Q: What does transition-state theory on r2SCAN+rVV10 (no better than guessing on published processes) give for the initial uptake of MoO2Cl2 after the inhibitor butanoic acid (100 Pa; a layer with a one-molecule gap in each cell wherever it stays) on pristine Mo(110) compared with an amorphous Si₃N₄ surface carrying 4.3 NH₂ and 4.3 NH groups per nm² (precursor supplied at 10 Pa) (remark: this method missed its lab check on sticking probabilities; first steps on ideal surfaces, not a film's selectivity; one patch of a glass that a learned potential made; the slab has a lower form; this approach missed its lab check on selectivity)?
A: The log10 of the uptake rate on Mo(110) over that on Si3N4 (250 °C) is 9.7.

Task: estimate the r2SCAN + Kubo-Greenwood on PBEsol geometries result for randomly located oxygen interstitial defects (O_i) in palladium silicide Pd₂Si (space group P-62m) (defect-to-lattice-site ratio 5.8:100, frozen ions, orientationally averaged) (remark: not checked against measurements; part may come from the host's own distortion; many defects may have changed form on relaxing; a cell changed shape, which a film might not allow).
Answer: residual resistivity 142 μΩ cm and residual resistivity per defect concentration 24 μΩ cm per % of sites

Task: estimate the r2SCAN+rVV10 on r2SCAN geometries result for an extra zinc atom in a low-density model of amorphous SiO₂ (charge state q = 0, arithmetic mean over cells) (remark: not checked against measurements; the glass is a bond-switching model).
Answer: barrier to migrate 10 Å from its lowest site 0.27 eV

Task: estimate the r2SCAN with HSE06 band edges result for the point defect Sr_Hf in monoclinic HfO₂ (chemical potentials referenced to the elemental phases) (remark: not checked against measurements).
Answer: formation energy with Fermi level in mid gap 4.69 eV and most stable charge with Fermi level in mid gap -2 e

Task: estimate the rev-vdW-DF2 result for a layer of adsorbed Cl atoms on Ni/Si-terminated NiSi(010) (lattice parameters b < a < c) (surface cell area 1.16 nm²) (remark: at best metastable in rev-vdW-DF2).
Answer: work function (13.9 per nm²) 5.65 eV and mean Bader charge per adsorbate (13.9 per nm²) -0.53 e

Q: What does r2SCAN+rVV10//rev-vdW-DF2 give for the surface reaction IrF₆(ads) + Zn(ads) → IrF₅(ads) + ZnF(ads) on Ir(111) (remark: this method puts whole depositions too far uphill)?
A: The reaction energy (each species adsorbed separately) is -1.61 eV.

Task: estimate the r2SCAN+rVV10 result for the reaction SiCl4(g) → SiCl3* + Cl* (dissociative adsorption; SiCl3 goes to the C atom and Cl to the Si atom) at two bonded surface atoms (bare Si and bare C) on otherwise hydrogen-covered 4H-SiC(11-20) (1.07 nm² surface cell).
Answer: Si-C distance at the transition state (a bond that the reaction forms) 3.08 Å, Cl-Si distance at the transition state (a bond that the reaction forms) 2.32 Å, Si-Cl distance at the transition state (a bond that the reaction breaks) 2.21 Å and lower bound on the transition state's imaginary frequency 108 cm-1

Q: What does r2SCAN+rVV10 give for the reaction Mo(NtBu)2(NMe2)2 → Mo(NtBu)2(NMe2)* + NMe2* (Mo(NtBu)2(NMe2)2 = bis(tert-butylimido)bis(dimethylamido)molybdenum) at a full inhibitor layer of acetylacetone (enol) (bound by Hacac → C5H7O2* + ½ H2; 3.3 per nm²), less one molecule per cell, on bare Mo(110) (1.54 nm² cell) (remark: not checked against measurements; a product has no bond to the surface, and might desorb)?
A: The reaction energy (from the separated reactants to the adsorbed products) is -0.58 eV.

Task: estimate the transition-state theory on HSE06-D3(BJ)//r2SCAN+rVV10 result for the reaction WCl5 → WCl4* + Cl* on amorphous Al2O3 with 7.2 OH per nm² (1.11 nm² cell, gas at 10 Pa) (remark: r2SCAN+rVV10 missed its lab check on sticking probabilities; a higher saddle may lie on the way; an unconfirmed saddle; includes a surface proton's move; one patch of a glass that a learned potential made; other bonds change too; the adsorbed molecule has a nearly broken bond; the slab has a lower form; with estimated vibrations).
Answer: log10 of the rate constant of the reaction from the adsorbed state in s⁻¹ (250 °C) 9.3

Q: What does ωB97M-V/SMD//B3LYP-D4 give for the third transition state in the aqueous cleavage of the Si-O bond of Si(OH)3-OH by HF (2 further explicit waters, etchant at 1 mol/L, associative path; at this point: Si-O breaks)?
A: The Si-O Wiberg bond order (bond to the leaving group) is 0.22, the intrinsic atomic orbital charge on the central Si is 1.96 e and the intrinsic atomic orbital charge on the leaving O is -0.75 e.

Q: What does DD-PBE0 on HSE06 geometries give for B_Si-C_N in beta-N₄Si₃ (charge +1, spin 1/2, on the N site with 3 Si at a mean 1.73 Å, about C1 symmetry, nucleus: B with 3 N at 1.47 to 1.50 Å, part of the defect, 2.72 Å from the atom with the most spin)?
A: The isotropic ¹¹B hyperfine coupling a is -1.06 MHz, the axial ¹¹B hyperfine coupling b (A∥ = a + 2b) is 0.93 MHz, the quadrupole coupling eQVzz/h of ¹¹B is 3.40 MHz and the net spin on the atom (in its Voronoi cell) is 0.011 electrons.

Q: What does transition-state theory on r2SCAN+rVV10 give for butanethiol adsorbed on pristine Ru(10-10) (0.92 nm² surface unit cell, gas-phase pressure of 10 Pa) (remark: r2SCAN+rVV10's magnetism here may be an artefact)?
A: The log10 of the equilibrium fractional coverage by the intact molecule, ignoring reactions (250 °C) is 0.0.

Task: estimate the rev-vdW-DF2 result for Si₃H₈(a) → SiH₃SiH₂SiH₂(a) + H(a) on Si-terminated C54-TiSi₂(111) with 8.8 atoms/nm² of predeposited Si (surface cell area 1.36 nm²) (remark: this method missed its lab check on clean surfaces' barriers; it binds differently on the clean surface).
Answer: energy of the transition state less that on the clean surface, both relative to the gas 0.94 eV

Q: What does PBEsol ΔSCF on HSE06 geometries give for a Si atom (bonded to 1 O at 1.64 Å, 2 N at 1.76 to 1.82 Å and 1 Si at 2.44 Å; 1.3 Å into the amorphous SiO2 from the interface) in a stack of nitrided SiO₂/Si(001) (remark: atoms' shifts narrowly missed their lab check; one small model of the interface; the frozen core made Si's shifts 12% too large in test molecules; includes this model's interface dipole)?
A: The core-level Si 2p binding-energy shift (relative to the mean line inside the Si) is 2.49 eV, the initial-state part of the Si 2p shift (relative to the mean line inside the Si) is 1.50 eV and the final-state (screening) part of the Si 2p shift (relative to the mean line inside the Si) is 0.99 eV.

Q: What does r2SCAN+rVV10 give for monoclinic (P21/c) Hf0.5Zr0.5O2 with Ti on 3.12% of the cation sites (stress-free, one quasi-random Zr16Hf15TiO64 cell) (remark: not checked against measurements)?
A: The energy relative to the polar Pca21 phase is -40.2 meV per formula unit.

Task: estimate the ωB97M-V/C-PCM//B3LYP-D4 with no outer waters and a literature proton hydration energy result for [Co(NH₃)(H₂O)₅]³⁺(aq) ⇌ [Co(NH₃)(OH)(H₂O)₄]²⁺(aq) + H⁺(aq) (remark: the same calculation in ωB97M-V/SMD missed its lab check).
Answer: pKa at 25 °C -13.3

Task: estimate the DFT (r2SCAN) result for Al substituting for Ru at the Σ5 (210)[001] symmetric tilt grain boundary in CsCl-type RuAl (substituting for Ru 1.6 Å from the boundary plane, one antisite atom per 1.19 nm²) (remark: not checked against measurements).
Answer: segregation energy from a substitutional site in bulk RuAl (negative if bound) 0.21 eV

Task: estimate the DFT (PBEsol) result for gamma-TiAl (space group P4/mmm) (remark: not checked against measurements).
Answer: Fermi surface area summed over both spins 35.4 Å⁻², mean Fermi velocity 4.30 ×10⁵ m/s and density of states at the Fermi level 0.881 states/(eV atom)

Task: estimate the transition-state theory on rev-vdW-DF2//r2SCAN+rVV10 result for the reaction O-H* + SiMe2(C2H4CF3)(NMe2) → O-SiMe2(C2H4CF3)* + HNMe2 (SiMe2(C2H4CF3)(NMe2) = (dimethylamino)dimethyl(3,3,3-trifluoropropyl)silane) on amorphous SiO2 with 4.1 OH per nm² (1.45 nm² cell, gas at 10 Pa) (remark: this method missed its lab check on sticking probabilities; one patch of a glass that a learned potential made; the saddle may be that of another motion; the slab has a lower form).
Answer: Arrhenius activation energy of the reaction from the adsorbed state (250 °C) 0.72 eV, log10 of the rate constant of the reaction from the adsorbed state in s⁻¹ (250 °C) 4.7, log10 of the reverse rate constant in s⁻¹ (250 °C) 0.5 and log10 of the reaction probability per collision (250 °C) -4.8

Q: What does hybrid DFT (HSE06) give for N_O-V_O in indium gallium zinc oxide InGaZnO₄ (space group P2/m) (cation-ordered, O sites with 2 Ga + 2 Zn (mean 2.03 Å) and 3 In + 1 Zn (mean 2.12 Å) neighbours, moment 1 μB in charge state +2 and 0 μB in charge state +1, metastable configuration at charge +1) (remark: the pair isn't bound at some charges; such barriers missed their lab check, and real ones can be far lower)?
A: The classical capture barrier from the configuration-coordinate curves (electron capture at charge +2) is 0.06 eV, the Marcus capture barrier (electron capture at charge +2) is 0.05 eV, the classical capture barrier from the configuration-coordinate curves (hole capture at charge +1) is 0.05 eV and the Marcus capture barrier (hole capture at charge +1) is 0.04 eV.

Task: estimate the ωB97M(2) with measured sublimation enthalpies and rev-vdW-DF2's formation energy of the solid result for the reaction 3 Al(CH3CH(CH2)CH3)3(g) + Ir(CH2CHCH2)(CO)3(g) → IrAl3(s) + 9 CH3C(CH2)CH3(g) + 3/2 C2H2(g) + 3 CO(g) + 11/2 H2(g) (remark: the same calculation in ωB97M-V missed its lab check).
Answer: reaction enthalpy at 298 K 8.45 eV

Task: estimate the PBE0-D3(BJ) result for the gas-phase reaction AlCl3 → AlCl2 + Cl.
Answer: Al-Cl distance to the leaving ligand in the reactant 2.068 Å, total Wiberg-Mayer bond order to the leaving ligand 0.96, relaxed force constant of the bond that breaks 283 N/m, Bader charge on the leaving ligand in the reactant -0.80 e and electronic dissociation energy to unrelaxed fragments 475 kJ/mol

Q: What does r2SCAN+rVV10//rev-vdW-DF2 give for the reaction Rh(EtCp)(cod)* + H* → Rh(cod)* + EtCpH* on Rh(111) (EtCpH: 1-ethylcyclopentadiene, cod: 1,5-cyclooctadiene) (remark: the same calculation in rev-vdW-DF2 missed its lab check; only an estimate, as no saddle converged; the slab's lower magnetic state isn't used; further bonds break past the saddle)?
A: The activation barrier from the separately adsorbed reactants is 0.93 eV.

Q: What does r2SCAN+rVV10 give for a free-standing (0001) film of 2 cation layers cut from wurtzite (P63mc) GaN (2×2 cell, with 1 × (N³⁻ added on the positive face and N³⁻ taken off on the negative face) per 35 Å² cell, faces named by its polarization as cut) (remark: not checked against measurements; the film left that phase as it relaxed, and what it became depends on the search; the phase may yet survive in DFT)?
A: The spacing between cation layers 1 and 2 (counted from the polarization's positive face) is 2.656 Å.

Task: estimate the DD-RSH-CAM result for the point defect Pt_Si in sinoite (N₂OSi₂) (remark: spin-orbit coupling matters here, and is left out; less sure for a partly filled d or f shell; the carriers may be the host's own; a charge may not be stable; the host's gap may be too wide).
Answer: transition level above valence band (+2/+1) 0.37 eV and transition level below conduction band (+2/+1) 7.74 eV

Q: What does r2SCAN+rVV10//rev-vdW-DF2 give for Mo(NH₃)Br₂* → Mo(NH₃)Br* + Br* on the Mo/N-terminated β-Mo₂N(001) surface (remark: the same calculation in rev-vdW-DF2 missed its lab check)?
A: The activation barrier from the adsorbed reactant is 0.56 eV.

Q: What does RPBE//r2SCAN+rVV10 give for the reaction Hf(acac)* + 3 F* → HfF3(acac)(g) at the added Hf atom (originally bonded to 6 F) on HfF₄ (100) with one HfF₄ unit added (1.52 nm² surface cell) (remark: not checked against measurements)?
A: The desorption energy of the etch product is 0.44 eV.

Task: estimate the DFT (r2SCAN) result for wurtzite ZnO containing 8.33 at.% beryllium relative to total cations ((0001) film, biaxial strain ε = +2%, one Zn₄₄Be₄O₄₈ quasirandom cell, no domain walls) (remark: not checked against measurements).
Answer: piezoelectric constant e33 1.53 C/m², piezoelectric constant e31 -0.45 C/m², piezoelectric constant e15 -0.39 C/m² and piezoelectric constant e31,f of a clamped film -1.28 C/m²

Task: estimate the DFT-LDA result for polar orthorhombic HfO₂ (space group 29) with cation-site Be at 3.12% and compensating O vacancies on 1.56% of the O sublattice (zero external stress, one Hf₃₁BeO₆₃ SQS supercell, one domain, index 1 for the long axis and 3 for the polar axis, pointing along P relative to fluorite) (remark: not checked against measurements).
Answer: piezoelectric constant e33 -1.73 C/m², piezoelectric constant e31 -1.21 C/m², piezoelectric constant e32 -1.43 C/m², piezoelectric constant e15 -0.08 C/m² and piezoelectric constant e24 0.66 C/m²

Task: estimate the r2SCAN+rVV10 result for the band of the Si-N stretch of NH2 bonded to Si (mixed with the motion of the slab's own bonds; one mode per cell) at the reacting site before the step N-H* + SiMe3(NMe2) → N-SiMe3* + HNMe2 on Si(100)-(2×1) with 0.5 ML NH₂ and 0.5 ML H (one of each on every dimer, NH₂ all on one side of the row) (cell area 1.2 nm²).
Answer: mean length of the stretching bonds 1.743 Å, Cartesian force constant between the bond's two atoms (along the bond) 19.9 eV/Å² and share of the named motion in the band 74 %

Q: What does DFT (r2SCAN) give for an O atom (bonded to 1 Al at 2.00 Å, 2 W at 2.12 to 2.33 Å and 1 Hf at 2.28 Å; bonded to the added Al; 1.8 Å into the monoclinic HfO2(010) from the electrode's outer plane) at Al on Hf's site (3.0 Å into the monoclinic HfO2(010) from the electrode's outer plane) in a stack of monoclinic HfO2(010) between W(110) electrodes with 5.6 more O per nm² (remark: one small model of the interface)?
A: The Bader charge of O (ground state) is -1.38 e and the gain of electrons on the atom with a core hole (in the bands within about 1 eV of the Fermi level) is -0.02.

Q: What does RPBE ΔSCF on r2SCAN+rVV10 geometries give for an O atom (in OH; bonded to H, and to 3 Ta of the surface) of reacted acetic acid (split into C2H3O (on Ta) and OH (on Ta)) on bare Ta(110) (coverage 0.81 per nm²) (remark: not checked against measurements; other products may be lower)?
A: The core-level O 1s binding-energy shift (relative to O bonded to H and C in gaseous AcOH, after adding the adsorbate-free surface's work function) is -2.64 eV.